N12 run on monoclinic CuIn2S2Se2 (C2), bromine dopant on a selenium site (BrSe), 1 of 10 replaced (remark: doubtful: it includes the strain energy of another functional's geometry) finished: substitution energy = -0.93 eV
DFT-HSE06 run on hexagonal Zr5Sb3P (P63/mcm), neutral nitrogen in an interstitial position (N_i), 36-site supercell finished: density of states within about 0.4 eV of the Fermi level = 0.433 states/eV per atom
DFT-HSE06 run on Zr5NbB5 (C2/m) finished: computed band gap = 0.00 eV
DFT (LDA) run on orthorhombic In5P2AsSb2 (100) surface (Imm2), 4.4 Å thin film finished: electron affinity = 3.86 eV
DFT-PBEsol run on tetragonal MgLaPdSi2 (I-4m2) finished: formation energy = -0.80 eV/atom
vdW-DF2 run on WMoS2Se2, bromine dopant on a selenium site (BrSe) (next to 2 Mo and 1 W) in a sheet, 1 of 12 replaced (remark: doubtful) finished: work function = 5.04 eV
DFT-HSE06 run on RbAgS3, (001)-oriented slab, with a thickness of about 10 Å, orientation given in the ordered crystal's own axes finished: electron affinity = 2.80 eV
optB86b-vdW run on WAlO4 (C2/m), Mo substituting for Al, 1 in 8 (remark: doubtful: it includes the strain energy of another functional's geometry) finished: substitution energy = 4.80 eV